Within RPBE//r²SCAN+rVV10, the etch step (*N)2(*NH)SiCl + H2O(g) → (*N)2SiCl(OH)···*NH2 (H2O adding across the Si-N back bond (to *NH)) on β-Si3N4(0001) with 6.0 NH2 and 6.0 NH per nm² (1.50 nm² cell) (remark: r2SCAN+rVV10 missed its lab check on barriers) is found to have a forward barrier from the adsorbed state of 2.17 eV and a TS energy relative to isolated reactants of 2.06 eV. the gas-phase EI fragmentation Se(NH₂) + e⁻ → [NH₂]⁺ + Se + 2e⁻ was studied in CCSD(T)//ωB97X-D3(BJ) (remark: not checked against measurements), where its thermochemical threshold Eth(0 K) equals 13.77 eV.